Computed values

NdNiSb2 [P4/nmm], (102) face, no spin
functional: DFT (r2SCAN)
surface energy: 0.91 J/m2

Nd2LuGa5O12 [I4_1/acd]
functional: DFT (r2SCAN)
remark: 4f levels left out
calculated band gap: 3.91 eV

CaB2C4 [Ama2]
functional: DFT (r2SCAN)
net magnetic moment: 0.00 μB/atom

ZnGaGeN3 [P2_1]
functional: hybrid DFT (HSE06)
formation energy: -0.35 eV/atom

Cs4Hg3ZnIn2Al2Te12 [C2]
functional: DFT (r2SCAN)
shear modulus: 9 GPa
Young's modulus: 23 GPa

Y5As3 [P6_3/mcm]
functional: DFT (r2SCAN)
density: 5.80 g/cm³
energy above competing phases: 105 meV/atom
cohesive energy: 4.91 eV/atom
states at Fermi level: 0.67 per eV per atom

Sc6SeS4 [C2/m]
functional: DFT (r2SCAN)
mean ε2 of the transitions between bands from 800 to 2500 nm: 40.2
mean absorption of a small sphere in water from 700 to 1350 nm: 5.2 μm² per μm³
mean absorption of a small sphere in water from 400 to 700 nm: 43.3 μm² per μm³

Ti2NbC3 [P-3m1]
functional: DFT (r2SCAN)
bulk modulus: 279 GPa

TiNi3 [P63/mmc]
functional: DFT (r2SCAN)
formation energy: -0.45 eV/atom
measured: TiNi3 (DO24, P63/mmc): formation enthalpy = -140 kJ/mol

Ag2GaAlTe4 [I-42m], (001) face
functional: DFT (r2SCAN)
remark: may be polar
surface energy: 0.80 J/m2

LiLa3Ti2O9 [P2_1/c]
functional: hybrid DFT (HSE06)
calculated least direct gap: 4.82 eV
calculated band gap with spin-orbit coupling: 4.79 eV
density: 6.03 g/cm³
energy above competing phases: 12 meV/atom

KNi2In9 [P6/mmm]
functional: DFT (r2SCAN)
net magnetic moment: 0.00 μB/atom